Computed values

In-Ga-Zn oxide (amorphous, 2:1:1 metal atomic ratio), Zn atom (neighbours O at 1.90, 1.91 and 2.02 Å; H at 1.70 Å; nearest metal In at 2.97 Å; 1.7 Å from the defect) at an O vacancy holding one H (charge +1; as H on metal; the missing O was bonded to 3 In and 1 Zn; nearest metals Zn at 1.9 Å, In at 2.2 Å, In at 2.4 Å, In at 2.6 Å and In at 3.5 Å) / r²SCAN (remark: not checked against measurements; a learned potential made the glass; without the cell's charged background, about 0.2 eV higher per unit of positive charge; with the core hole its sign may differ) / Zn 1s binding energy shift in the initial-state approximation, relative to the Zn mean in the pristine film: 0.69 eV / ΔE_B(Zn 1s, initial state) with respect to the same site in the defect-free cell: 0.47 eV
a-InGaZnO4 cooled at a rate of 270 × 10¹² K/s, Zn atom (bonded to 4 O; 3.90 Å from the defect) at interstitial H (charge -1; as H on metal; nearest metals Zn at 1.7 Å, In at 1.8 Å, Ga at 2.5 Å, Zn at 3.3 Å and Zn at 3.3 Å) / r²SCAN (remark: not checked against measurements; a learned potential made the glass; usually not the lowest form at this charge; without the cell's charged background, about 0.2 eV higher per unit of positive charge; with the core hole its sign may differ) / Zn 1s binding energy shift in the initial-state approximation, relative to the Zn mean in the pristine film: 0.08 eV / ΔE_B(Zn 1s, initial state) with respect to the same site in the defect-free cell: 0.03 eV
In-Ga-Zn oxide (amorphous, 1:3:2 metal atomic ratio), Zn atom (bonded to 4 O; 2.92 Å from the defect) at interstitial H (charge -1; as H on metal; nearest metals In at 1.8 Å, Ga at 2.7 Å, Ga at 2.7 Å, Zn at 2.8 Å and Zn at 2.9 Å) / r²SCAN (remark: not checked against measurements; a learned potential made the glass; usually not the lowest form at this charge; without the cell's charged background, about 0.2 eV higher per unit of positive charge; with the core hole its sign may differ) / Zn 1s binding energy shift in the initial-state approximation, relative to the Zn mean in the pristine film: 0.21 eV / ΔE_B(Zn 1s, initial state) with respect to the same site in the defect-free cell: 0.06 eV
amorphous In-Zn-O with In:Zn = 1:3, Zn atom (bonded to 4 O; 2.40 Å from the defect) at interstitial H (charge -1; as H on metal; nearest metals In at 2.0 Å, In at 2.1 Å, Zn at 2.4 Å, Zn at 2.6 Å and Zn at 2.7 Å) / r²SCAN (remark: not checked against measurements; a learned potential made the glass; usually not the lowest form at this charge; without the cell's charged background, about 0.2 eV higher per unit of positive charge; with the core hole its sign may differ) / Zn 1s binding energy shift in the initial-state approximation, relative to the Zn mean in the pristine film: 0.02 eV / ΔE_B(Zn 1s, initial state) with respect to the same site in the defect-free cell: -0.11 eV
In-Ga-Zn oxide (amorphous, 1:1:4 metal atomic ratio), Zn atom (bonded to 3 O and 1 H; to 4 O without the defect; 1.73 Å from the defect) at an O vacancy holding one H (charge +1; as H on metal; the missing O was bonded to 1 Ga and 2 Zn; nearest metals Ga at 1.7 Å, Zn at 1.9 Å, Zn at 2.9 Å, Ga at 3.4 Å and Zn at 3.4 Å) / r²SCAN (remark: not checked against measurements; a learned potential made the glass; without the cell's charged background, about 0.2 eV higher per unit of positive charge; with the core hole its sign may differ) / Zn 1s binding energy shift in the initial-state approximation, relative to the Zn mean in the pristine film: 0.81 eV / ΔE_B(Zn 1s, initial state) with respect to the same site in the defect-free cell: 0.99 eV
In-Ga-Zn oxide (amorphous, 5:1:3 metal atomic ratio), Zn atom (bonded to 4 O; 3.45 Å from the defect) at an O vacancy (charge +2; the missing O was bonded to 1 Ga and 2 Zn; nearest metals Zn at 2.4 Å, Ga at 2.5 Å, Zn at 2.7 Å, Zn at 3.0 Å and Zn at 3.4 Å) / r²SCAN (remark: not checked against measurements; a learned potential made the glass; includes a lasting rearrangement of the glass; without the cell's charged background, about 0.2 eV higher per unit of positive charge; with the core hole its sign may differ) / Zn 1s binding energy shift in the initial-state approximation, relative to the Zn mean in the pristine film: -0.34 eV / ΔE_B(Zn 1s, initial state) with respect to the same site in the defect-free cell: -0.32 eV
amorphous In-Ga-Zn oxide (In:Ga:Zn = 1:3:6), Zn atom (bonded to 4 O; 3.78 Å from the defect) at an O vacancy (charge 0; the missing O was bonded to 1 In, 1 Ga and 2 Zn; nearest metals Ga at 1.7 Å, Zn at 1.7 Å, Zn at 1.9 Å, In at 2.8 Å and Ga at 3.5 Å) / r²SCAN (remark: not checked against measurements; a learned potential made the glass; with the core hole its sign may differ) / Zn 1s binding energy shift in the initial-state approximation, relative to the Zn mean in the pristine film: 0.13 eV / ΔE_B(Zn 1s, initial state) with respect to the same site in the defect-free cell: 0.03 eV
In-Ga-Zn oxide (amorphous, 2:1:2 metal atomic ratio), Zn atom (bonded to 4 O; 2.72 Å from the defect) at interstitial H (charge -1; as a hydroxyl; nearest metals In at 2.6 Å, In at 2.6 Å, Zn at 2.7 Å, Zn at 2.8 Å and Zn at 3.0 Å) / r²SCAN (remark: not checked against measurements; a learned potential made the glass; it may ionize in a larger cell; metals trap two of the electrons, and in HSE06 such forms are almost never as stable as charge +1; includes a lasting rearrangement of the glass; without the cell's charged background, about 0.2 eV higher per unit of positive charge; with the core hole its sign may differ) / Zn 1s binding energy shift in the initial-state approximation, relative to the Zn mean in the pristine film: -0.32 eV / ΔE_B(Zn 1s, initial state) with respect to the same site in the defect-free cell: 0.14 eV